Simulation summary

## RuTi$_3$ (space group Fm-3m)
DFT (r2SCAN) results
volume per atom: 15.8 Å3/atom

## Al$_4$InN$_2$As$_3$ (space group I-4m2)
hybrid DFT (HSE06) results
single-crystal elastic constant C33: 113.3 GPa
single-crystal elastic constant C44: 54.85 GPa
Poisson's ratio (Voigt–Reuss–Hill average): 0.298
empirically predicted hardness H$_V$: 7.060 GPa
longitudinal wave velocity of the polycrystalline aggregate: 6.023 km s⁻¹
v$_t$ (polycrystal): 3.230 km s⁻¹

## RhVTe (space group F-43m)
SOGGA results
θ$_D$ from the mean sound velocity: 227.8 K

## NiIr$_3$ (space group P4/mmm)
DFT (r2SCAN) results
softest optical mode frequency at q = 0 (negative if unstable): 105.7 cm^-1

## In$_4$SeS$_2$ (space group R-3m)
r²SCAN+rVV10 results
mass per unit volume: 5.923 g/cc
mean distance to the closest neighbouring atom: 2.805 Å
unit-cell parameter a: 3.990 Å
lattice parameter c: 36.74 Å
average distance from the In site to its first coordination shell: 2.860 Å

## K$_3$AsP$_2$ (space group C2/c), -0.8% uniaxial strain along [100]
optPBE-vdW results
volume per atom: 33.5 Å3/atom

## HgLi$_2$SiS$_2$Se$_2$ (space group C2)
PET-OMat-S (machine-learned potential) results
volume per atom: 23.2 Å3/atom

## sodium metaniobate (NaNbO$_3$) (space group P4mm), +1.8% shear strain between [001] and [110]
DFT-PBEsol results
average electron effective mass: 0.46 m_0